{"formula": "the second transition state in the aqueous cleavage of the Ge-Ge bond of GeH3-GeH3 (a cluster model of germanium) by water (helped by NH3)", "case": "3 further explicit waters, etchant at 1 mol/L, direct path with no adduct; at this point: H transfer", "xc": "ωB97M-V/SMD//B3LYP-D4", "intrinsic atomic orbital charge on the central Ge [e]": 0.79, "intrinsic atomic orbital charge on the leaving Ge [e]": -0.05}
{"formula": "second intermediate along the pathway by which HF breaks the Ge–Si bond of Ge(SiH3)(OH)F-SiH3 (a cluster representing SiGe) in water", "case": "3 further explicit waters, etchant at 1 mol/L, associative path; at this point: with the bond broken and a new group on the center", "xc": "ωB97M-V/SMD//B3LYP-D4", "intrinsic atomic orbital charge on the central Ge [e]": 1.42, "intrinsic atomic orbital charge on the leaving Si [e]": -0.20}